{"compound": "NbMoSe4", "space_group": "P-6m2, no. 187", "system": "gap: HSE06, wavelength: 450, period: 100, width: 30, height: 150", "method": "r2SCAN, with independent particles", "film refractive index at 450 nm": 3.76, "k (film, λ = 450 nm)": 1.80}